| compound | space group | functional | remark | E_mix (ref. CoN and FeN, both F-43m) [meV per atom] |
|---|---|---|---|---|
| FeCo3N4 | P-43m | PET-OMat-S (machine-learned potential) | doubtful: the cell and its end members may not have kept one structure | -11.37 |